Simulation summary

| Formula | System | Theory | Remark | Configuration coordinate displacement ΔQ for the 0/-1 transition [amu^½ Å] | Peak atomic displacement for the 0/-1 charge-state pair [Å] |
|---|---|---|---|---|---|
| baddeleyite-type HfO2 | Be_Hf defect, spin magnetic moments of 0 and 1 μB in charge states 0 and -1, respectively, metastable in charge state 0 | HISS | it has rearranged away from the named sites; the same atoms are lower as another defect; one charge is never the lowest (negative U) | 5.29 | 0.49 |